Computed values

As measured, unstrained MgSe (zinc blende, F-43m) has a band gap of 4.05 eV (300 K). When zinc-blende magnesium selenide ([001], [110] shear strain component = +2.4%) is calculated with DFT-HSE06, the computed band gap is 3.6 eV.